{"formula": "Lu-doped polar orthorhombic HfO2 (Pca2₁) with Lu on 12.5% of cation sites and charge-compensating vacancies on 3.12% of O sites", "case": "σ = 0, one Hf28Lu4O62 SQS supercell, coherent polarization reversal with polar/spacer layer exchange", "xc": "PBEsol", "remark": "not checked against measurements", "ferroelectric switching energy barrier [meV per formula unit]": 48.4, "energy of the switched state referenced to the as-built state, dopants staying on the same sites [meV per formula unit]": 36.5, "c-axis spontaneous polarization, half the polarization change on switching [μC/cm2]": 44.4}
{"formula": "Fe-doped polar orthorhombic Hf0.5Zr0.5O2 (Pca2₁) with Fe on 6.25% of cation sites and charge-compensating vacancies on 1.56% of O sites", "case": "zero stress, one Hf15Zr15Fe2O63 SQS supercell, coherent switching path through the t-phase", "xc": "LDA", "remark": "not checked against measurements; the tetragonal structure is distorted", "ferroelectric switching energy barrier [meV per formula unit]": 40.1, "energy of the switched state referenced to the as-built state, dopants staying on the same sites [meV per formula unit]": 5.7, "c-axis spontaneous polarization, half the polarization change on switching [μC/cm2]": 52.6}
{"formula": "polar orthorhombic (Pca21) Hf0.5Zr0.5O2 with S on 3.12% of the anion sites", "case": "unstressed, one Hf16Zr16O62S2 SQS, uniform polarization inversion, SA-type oxygen displacement across the cation planes, Pbcm structure on the path", "xc": "r2SCAN", "remark": "not checked against measurements", "ferroelectric switching energy barrier [meV per formula unit]": 112.5, "energy of the switched state referenced to the as-built state, dopants staying on the same sites [meV per formula unit]": 1.3, "c-axis spontaneous polarization, half the polarization change on switching [μC/cm2]": 61.0}
{"formula": "HfO2 (Pca2₁)", "case": "(111) film at -3% in-plane biaxial strain, single-domain switching, cross-plane oxygen motion through Pbcm", "xc": "r2SCAN+rVV10", "remark": "not checked against measurements", "ferroelectric switching energy barrier [meV per formula unit]": 137.5, "c-axis spontaneous polarization, half the polarization change on switching [μC/cm2]": 65.4, "out-of-plane Ps [μC/cm2]": 39.5}
{"formula": "Pca2_1 Hf0.5Zr0.5O2:(Y,Ti) with 12.5% Y and 6.25% Ti on the cation sublattice and 3.12% charge-compensating V_O on the O sublattice", "case": "unstressed, one Hf13Zr13Y4Ti2O62 SQS, uniform polarization inversion, SA-type oxygen displacement across the cation planes, Pbcm structure on the path", "xc": "PBEsol", "remark": "not checked against measurements", "ferroelectric switching energy barrier [meV per formula unit]": 140.6, "energy of the switched state referenced to the as-built state, dopants staying on the same sites [meV per formula unit]": 34.8, "c-axis spontaneous polarization, half the polarization change on switching [μC/cm2]": 70.4}
{"formula": "wurtzite-type GaN with magnesium substituted on 4.17% and titanium on 4.17% of the cation sites", "case": "fully relaxed, one Ga44Mg2Ti2N48 SQS, lowest unconstrained polarization switching pathway found for 48 f.u.", "xc": "r2SCAN+rVV10", "remark": "not checked against measurements", "ferroelectric switching energy barrier [meV per formula unit]": 112.6}
{"formula": "La-doped polar orthorhombic Hf0.5Zr0.5O2 (Pca2₁) with La on 6.25% of cation sites and charge-compensating vacancies on 1.56% of O sites", "case": "(001) film, +2% biaxial strain, Hf15Zr15La2O63 SQS cell, homogeneous polarization switching via the tetragonal phase", "xc": "PBEsol", "remark": "not checked against measurements; the tetragonal structure is no minimum here, so the path may pass by others", "ferroelectric switching energy barrier [meV per formula unit]": 53.2, "energy of the switched state referenced to the as-built state, dopants staying on the same sites [meV per formula unit]": 33.4, "c-axis spontaneous polarization, half the polarization change on switching [μC/cm2]": 40.4}
{"formula": "polar orthorhombic HfO2 containing Si on 3.12% of cation sites and uncompensated V_O on 3.12% of O sites", "case": "fully relaxed, one Hf31SiO62 SQS, lowest unconstrained polarization switching pathway found for 32 f.u.", "xc": "PBEsol", "remark": "not checked against measurements; the saddle is unconfirmed; a path that begins at a vacancy wasn't tried", "ferroelectric switching energy barrier [meV per formula unit]": 48.8}